Calculated properties

At the SevenNet-0 (machine-learned potential) level, substitutional nickel on the cobalt site (site 2 of 3) in LuCo3 (space group C2/m, No. 12) (1 of 27 replaced) shows a substitution energy of -0.23 eV.

According to mBEEF, BaZnInGa2 (space group Imm2, No. 44) (remark: doubtful: it includes the strain energy of another functional's geometry) has an E_f of -0.43 eV per atom.

At the PBEsol+DMFT level, the (111) face of PdTl2Cl6 (space group Fm-3m, No. 225) (11.2-Å-thick slab) shows a maximum PM-phase persistent d-shell moment of 0.030 μ_B and a maximum instantaneous local moment of a d shell of 1.068 μ_B.

At the r2SCAN meta-GGA level, Hf4Zr3Ti (space group Pmn2_1, No. 31) shows an a-axis lattice constant of 10.08 Å, a b of 6.373 Å and a c of 5.525 Å.

According to r2SCAN meta-GGA, the (110) face of Ti4RhCo (space group P4/mmm, No. 123) (8.5-Å-thick slab) has a magnetization M of 0.24 μ_B/atom.

According to HISS, the (001) face of MgTi4O8 (space group F-43m, No. 216) (12.6-Å-thick slab) (remark: doubtful: it includes the strain energy of another functional's geometry) has a surface formation energy of 0.62 J/m^2.

According to DFT (PBEsol), Sn substituting for Hf in Hf3N (space group P6322) (1 in 18) has a density of states within about 0.4 eV of the Fermi energy of 0.545 states/eV per atom.

At the LDA+SOC level, the (111) face of Ra2Sn (space group Fm-3m, No. 225) (19.6-Å-thick slab) (remark: doubtful: it includes the strain energy of another functional's geometry) shows a surface formation energy of 0.36 J/m^2.